Formula & System & Theory & Remark & Result \\
\hline
a-InZnO (In:Zn = 1:2) & O atom (bonded to 2 In and 2 Zn; 3.05 Å from the defect) at interstitial H (charge +1; as a hydroxyl; nearest metals Zn at 2.3 Å, Zn at 2.4 Å, Zn at 2.6 Å, Zn at 2.6 Å and Zn at 2.6 Å) & HSE06 on r2SCAN geometries & such values missed their lab check; a learned potential made the glass & ¹⁷O NMR quadrupolar coupling parameter C_Q 5.81 MHz \\
amorphous multicomponent oxide with In, Ga and Zn cations in a mole ratio of 1:1:2 & O atom (bonded to 4 Zn at 1.90 to 2.07 Å), melt-quench model no. 8, without defects & LAK on r2SCAN geometries & such values missed their lab check; a learned potential made the glass & ¹⁷O NMR quadrupolar coupling parameter C_Q 2.29 MHz \\
amorphous In-Ga-Zn oxide (In:Ga:Zn = 2:1:3) & O atom (bonded to 1 In and 3 Zn; 3.72 Å from the defect) at interstitial H (charge +1; as a hydroxyl; nearest metals In at 2.4 Å, Zn at 2.4 Å, Zn at 2.5 Å, Zn at 2.6 Å and Zn at 2.7 Å) & HSE06 on r2SCAN geometries & such values missed their lab check; a learned potential made the glass & ¹⁷O NMR quadrupolar coupling parameter C_Q 1.37 MHz \\
amorphous multicomponent oxide with In, Ga and Zn cations in a mole ratio of 3:1:2 & O atom (bonded to 4 In; 2.52 Å from the defect) at an O vacancy holding one H (charge -1; as H on metal; the missing O was bonded to 3 In and 1 Ga; nearest metals In at 2.0 Å, Ga at 2.1 Å, In at 2.2 Å, In at 2.2 Å and Zn at 3.3 Å) & LAK on r2SCAN geometries & such values missed their lab check; a learned potential made the glass; it may ionize in a larger cell; metals trap two of the electrons, and in HSE06 such forms are almost never as stable as charge +1 & ¹⁷O NMR quadrupolar coupling parameter C_Q 4.19 MHz \\
amorphous multicomponent oxide with In, Ga and Zn cations in a mole ratio of 3:2:1 & O atom (bonded to 2 In and 1 Ga at 1.90 to 2.15 Å), melt-quench model no. 3, without defects & LAK on r2SCAN geometries & such values missed their lab check; a learned potential made the glass & ¹⁷O NMR quadrupolar coupling parameter C_Q 3.35 MHz \\
amorphous multicomponent oxide with In, Ga and Zn cations in a mole ratio of 4:1:1 & O atom (bonded to 3 In and 1 Zn at 1.97 to 2.31 Å), melt-quench model no. 5, without defects & r2SCAN with semicore states & such values missed their lab check; a learned potential made the glass & ¹⁷O NMR quadrupolar coupling parameter C_Q -0.91 MHz \\
amorphous In-Zn oxide (In:Zn = 1:3) & O atom (bonded to 1 In and 3 Zn; 3.84 Å from the defect) at interstitial H (charge +1; as a hydroxyl; nearest metals Zn at 2.4 Å, Zn at 2.4 Å, Zn at 2.6 Å, In at 2.6 Å and In at 2.9 Å) & HSE06 on r2SCAN geometries & such values missed their lab check; a learned potential made the glass & ¹⁷O NMR quadrupolar coupling parameter C_Q 1.39 MHz \\
amorphous In-Ga oxide (In:Ga = 1:1) & O atom (of a hydroxyl; neighbours Ga at 2.06 Å (which has 5 O), In at 2.24 Å (4 O), In at 2.30 Å (5 O); H at 0.977 Å; 0.98 Å from the defect) at interstitial H (charge -1; as a hydroxyl; nearest metals Ga at 2.6 Å, In at 2.7 Å, In at 2.9 Å, In at 2.9 Å and Ga at 2.9 Å) & r2SCAN & such values missed their lab check; a learned potential made the glass; metals trap two of the electrons, and in HSE06 such forms are almost never as stable as charge +1 & ¹⁷O NMR quadrupolar coupling parameter C_Q -6.24 MHz; η (EFG) 0.18 \\
amorphous In-Zn oxide (In:Zn = 5:1) & O atom (bonded to 3 In at 2.08 to 2.12 Å), defect-free, quenched sample 6 & r2SCAN with semicore states & such values missed their lab check; a learned potential made the glass & ¹⁷O NMR quadrupolar coupling parameter C_Q 4.06 MHz \\
a-GaZnO (Ga:Zn = 1:1) & O atom (bonded to 1 Ga and 2 Zn; 3.87 Å from the defect) at an O vacancy holding two H (charge +2; as one H on metal and a hydroxyl; the missing O was bonded to 2 Ga and 1 Zn; nearest metals Ga at 1.8 Å, Zn at 2.2 Å, Ga at 2.9 Å, Zn at 3.1 Å and Ga at 3.2 Å) & HSE06 on r2SCAN geometries & such values missed their lab check; a learned potential made the glass & ¹⁷O NMR quadrupolar coupling parameter C_Q 3.91 MHz \\
a-InGaO (In:Ga = 2:1) & O atom (bonded to 3 In at 2.12 to 2.15 Å), melt-quench model no. 5, without defects & r2SCAN with semicore states & such values missed their lab check; a learned potential made the glass & ¹⁷O NMR quadrupolar coupling parameter C_Q 4.74 MHz \\
a-InZnO (In:Zn = 2:1) & O atom (bonded to 2 In and 2 Zn at 2.00 to 2.13 Å), melt-quench model no. 8, without defects & LAK on r2SCAN geometries & such values missed their lab check; a learned potential made the glass & ¹⁷O NMR quadrupolar coupling parameter C_Q -2.36 MHz \\
amorphous multicomponent oxide with In, Ga and Zn cations in a mole ratio of 10:1:1 & O atom (bonded to 3 In and 1 Ga at 2.07 to 2.18 Å), melt-quench model no. 5, without defects & r2SCAN with semicore states & such values missed their lab check; a learned potential made the glass & ¹⁷O NMR quadrupolar coupling parameter C_Q 3.05 MHz \\
amorphous multicomponent oxide with In, Ga and Zn cations in a mole ratio of 2:1:1 & O atom (bonded to 3 In and 1 Zn; 2.39 Å from the defect) at an O vacancy (charge 0; the missing O was bonded to 3 In and 1 Zn; nearest metals Zn at 1.5 Å, In at 2.1 Å, In at 2.1 Å, In at 2.6 Å and In at 3.5 Å) & LAK on r2SCAN geometries & such values missed their lab check; a learned potential made the glass; it may ionize in a larger cell; the sign means little, as η is near 1 & ¹⁷O NMR quadrupolar coupling parameter C_Q -3.43 MHz \\
a-GaZnO (Ga:Zn = 2:1) & O atom (bonded to 2 Ga and 2 Zn; to 2 Ga and 1 Zn without the defect; 2.60 Å from the defect) at an O vacancy holding one H (charge -1; as H on metal; the missing O was bonded to 2 Ga and 1 Zn; nearest metals Ga at 1.4 Å, Zn at 1.8 Å, Ga at 2.2 Å, Ga at 3.1 Å and Ga at 3.2 Å) & r2SCAN & such values missed their lab check; a learned potential made the glass; metals trap two of the electrons & ¹⁷O NMR quadrupolar coupling parameter C_Q 3.37 MHz; η (EFG) 0.53 \\
a-InGaO (In:Ga = 1:2) & O atom (bonded to 1 In and 3 Ga at 1.86 to 2.32 Å), melt-quench model no. 6, without defects & LAK on r2SCAN geometries & such values missed their lab check; a learned potential made the glass & ¹⁷O NMR quadrupolar coupling parameter C_Q -4.30 MHz \\
amorphous Ga-Zn oxide (Ga:Zn = 1:2) & O atom (neighbours Zn at 1.84 Å (which has 3 O), Zn at 1.98 Å (4 O), Zn at 2.00 Å (4 O), Zn at 2.02 Å (4 O); 3.3 Å from the defect) at an O vacancy (charge +2; the missing O was bonded to 4 Zn; nearest metals Zn at 2.4 Å, Zn at 2.5 Å, Zn at 2.7 Å, Zn at 2.8 Å and Zn at 3.2 Å) & HSE06 on r2SCAN geometries & such values missed their lab check; a learned potential made the glass & ¹⁷O NMR quadrupolar coupling parameter C_Q 1.41 MHz; η (EFG) 0.35 \\
amorphous multicomponent oxide with In, Ga and Zn cations in a mole ratio of 1:3:2 & O atom (bonded to 1 In and 2 Ga; 3.74 Å from the defect) (the higher in coupling of 2 such) at interstitial H (charge +1; as a hydroxyl; nearest metals Ga at 2.4 Å, In at 2.5 Å, In at 2.5 Å, Zn at 2.7 Å and Ga at 2.9 Å) & r2SCAN & such values missed their lab check; a learned potential made the glass & ¹⁷O NMR quadrupolar coupling parameter C_Q 5.89 MHz; η (EFG) 0.28 \\
a-GaZnO (Ga:Zn = 5:1) & O atom (bonded to 2 Ga and 1 Zn; to 1 Ga and 2 Zn without the defect; 2.57 Å from the defect) at an O vacancy (charge +2; the missing O was bonded to 3 Ga; nearest metals Ga at 1.9 Å, Ga at 2.6 Å, Ga at 2.8 Å, Ga at 3.0 Å and Ga at 3.0 Å) & r2SCAN & such values missed their lab check; a learned potential made the glass; includes a lasting rearrangement of the glass & ¹⁷O NMR quadrupolar coupling parameter C_Q 5.96 MHz; η (EFG) 0.58 \\
amorphous In-Ga-Zn oxide (In:Ga:Zn = 5:1:6) & O atom (bonded to 1 In, 1 Ga and 2 Zn; 2.92 Å from the defect) at an O vacancy (charge 0; the missing O was bonded to 2 In and 2 Zn; nearest metals In at 1.8 Å, In at 1.9 Å, Zn at 2.0 Å, Zn at 2.6 Å and Ga at 3.7 Å) & r2SCAN & such values missed their lab check; a learned potential made the glass & ¹⁷O NMR quadrupolar coupling parameter C_Q -3.49 MHz; η (EFG) 0.42 \\
amorphous In-Ga oxide (In:Ga = 3:1) & O atom (bonded to 2 In and 1 Ga; 3.43 Å from the defect) at an O vacancy (charge 0; the missing O was bonded to 3 In; nearest metals In at 1.6 Å, In at 1.8 Å, In at 2.3 Å, Ga at 3.6 Å and In at 3.8 Å) & HSE06 on r2SCAN geometries & such values missed their lab check; a learned potential made the glass; the sign means little, as η is near 1 & ¹⁷O NMR quadrupolar coupling parameter C_Q -4.10 MHz \\
amorphous multicomponent oxide with In, Ga and Zn cations in a mole ratio of 2:3:1 & O atom (bonded to 1 In and 2 Ga; 2.71 Å from the defect) at interstitial H (charge +1; as a hydroxyl; nearest metals Ga at 2.4 Å, Ga at 2.6 Å, In at 2.7 Å, Ga at 2.8 Å and Ga at 3.0 Å) & LAK on r2SCAN geometries & such values missed their lab check; a learned potential made the glass & ¹⁷O NMR quadrupolar coupling parameter C_Q 3.86 MHz \\
amorphous In-Ga-Zn oxide (In:Ga:Zn = 3:1:1) & O atom (bonded to 2 In and 2 Zn at 1.95 to 2.22 Å), defect-free, quenched sample 7 & r2SCAN with semicore states & such values missed their lab check; a learned potential made the glass; the sign means little, as η is near 1 & ¹⁷O NMR quadrupolar coupling parameter C_Q -2.47 MHz \\
a-GaZnO (Ga:Zn = 1:5) & O atom (bonded to 2 Ga and 1 Zn at 1.83 to 1.96 Å), melt-quench model no. 4, without defects & LAK on r2SCAN geometries & such values missed their lab check; a learned potential made the glass & ¹⁷O NMR quadrupolar coupling parameter C_Q 4.50 MHz \\